Simulation summary

compound; case; functional; remark; result
bare C54-TiSi2(001); Mo atom (bonded to 6 C) of intact adsorbed Mo(CO)6, coverage 0.64 per nm²; PBEsol ΔSCF on r2SCAN+rVV10 geometries; "not checked against measurements; the thin slab distorts; the surface is metastable, as it has a lower form; at best metastable, as a reacted form is lower; less sure for a transition metal in a compound"; core-level Mo 3d5/2 binding-energy shift (relative to Mo bonded to 6 C in gaseous hexacarbonylmolybdenum, after adding the adsorbate-free surface's work function) -3.00 eV
Ir(111), with a quarter layer of O in fcc hollows (2×2); "Mo atom (in Cl3MoO; bonded to O and 3 Cl, and to O of the surface) of reacted MoOCl4 (split into Cl3MoO (on Ir and O) and Cl (on Ir)), coverage 0.98 per nm²"; RPBE ΔSCF on r2SCAN+rVV10 geometries; "not checked against measurements; other products may be lower; less sure for a transition metal in a compound"; core-level Mo 3d5/2 binding-energy shift (relative to Mo bonded to O and 4 Cl in gaseous MoOCl4, after adding the adsorbate-free surface's work function) -4.31 eV
(101) surface of α-cristobalite SiO2 bearing 2.4 trimethylsiloxy and 2.4 OH groups per square nanometer; Mo atom (bonded to 5 Cl, and to O of the surface) of intact adsorbed MoCl5, adsorbed at an areal density of 0.61/nm²; HSE06 ΔSCF on r2SCAN+rVV10 geometries; "not checked against measurements; one of several forms of this termination; less sure, as electrons probably drifted into a level that the hole pulls down; about the mean of a spin-split line; functionals disagree widely; less sure for a transition metal in a compound"; core-level Mo 3d5/2 binding-energy shift (relative to Mo bonded to 6 C in gaseous hexacarbonylmolybdenum) 3.20 eV